Calculated properties

With r2SCAN, we obtain for an O atom (bonded to 2 Ga and 2 Zn; 3.11 Å from the defect) at an O vacancy holding two H (charge +2; as one H on metal and a hydroxyl; the missing O was bonded to 2 In, 1 Ga and 1 Zn; nearest metals Ga at 2.0 Å, In at 2.2 Å, Zn at 2.5 Å, In at 2.5 Å and Zn at 3.2 Å) in amorphous InGaZnO4 (remark: not checked against measurements; a learned potential made the glass; without the cell's charged background, about 0.2 eV higher per unit of positive charge; with the core hole its sign may differ) an initial-state O 1s binding-energy shift (relative to its element's mean in the defect-free film) of 0.50 eV and an initial-state O 1s binding-energy shift (relative to the same atom without the defect) of 0.06 eV.